formula & space group & system & functional & remark & result & lab value \\
\hline
tetragonal AgIn5 & P4/mmm, tetragonal & (110) facet, 4.6 Å film & HSE06 & - & DOS within ~0.2 eV of E_F 0.488 states/eV per atom & - \\
rhombohedral LaAuO & R-3m, rhombohedral & (11-20) facet, 10.1 Å film & r2SCAN & - & E_vac − E_CBM 2.68 eV & - \\
SnSi4C3Ge2 & Imm2 & sheet, 2 layers & r2SCAN+rVV10 & - & DOS within ~0.2 eV of E_F 0.151 states/eV per atom & - \\
rhombohedral SrPdF6 & R-3, rhombohedral & neutral palladium self-interstitial (Pd(i)), 32-atom cell & r2SCAN & - & total spin magnetic moment of the cell 2 μ_B; max. atomic spin moment m_s 0.668 μ_B & - \\
Co5Pt2Pd & R3m & - & LDA & - & DOS within ~0.4 eV of E_F 1.126 states/eV per atom; degree of spin polarisation around E_F -59.07 %; max. atomic spin moment m_s 1.842 μ_B & - \\
Hf4Pd & I4/mmm & (110) surface, 9.0 Å film & LDA & - & DOS within ~0.2 eV of E_F 1.086 states/eV per atom & - \\
monoclinic ZrWMoN2 & Cc, monoclinic & (010) facet, 7.8 Å film & r2SCAN & - & electron work function 3.30 eV & - \\
MoSi3C4 & Cm & - & HISS & - & theoretical E_gap 0.00 eV & - \\
ferroelectric LiNbO3 & R3c & Pd substituting for Li, 1 in 14 & HSE06 & - & theoretical E_LUMO − E_HOMO 2.116 eV; total spin magnetic moment of the cell 1 μ_B; max. atomic spin moment m_s 0.763 μ_B & - \\
tetragonal Ta3Ru4Al & P4/mmm, tetragonal & (110) facet, 8.6 Å film & PBEsol & - & theoretical E_gap 0.00 eV & - \\
LaAu2 & - & slab cut parallel to the (110) plane, about 8 Å thick & r2SCAN & - & electron work function 3.34 eV & - \\
orthorhombic titanium aluminide (TiAl) & Pmma, orthorhombic & (010) facet, 17.4 Å film & HSE06 & - & theoretical E_gap 0.00 eV & bulk TiAl (phase not stated): band gap = 0 eV (metallic, no gap) \\
EuI2 & P21/c & - & PBEsol & - & max. atomic spin moment m_s 6.939 μ_B & - \\
PtSi2 & Pnnm & (010) surface, 12.0 Å film & r2SCAN+SOC & - & electron work function 4.75 eV & - \\
Mo2GaC MAX phase & - & bromine at the carbon position (Br(C)), 1 in 8 & rev-vdW-DF2 & doubtful: it includes the strain energy of another functional's geometry & ΔE_sub 4.21 eV & - \\
Ca6Ge2O & P21/c & neutral N interstitial, 36-atom cell & HSE06 & - & theoretical largest eigenvalue gap in the neighborhood of the Fermi level 0.310 eV; theoretical E_LUMO − E_HOMO 0.310 eV; total spin magnetic moment of the cell 1 μ_B; max. atomic spin moment m_s 0.024 μ_B & - \\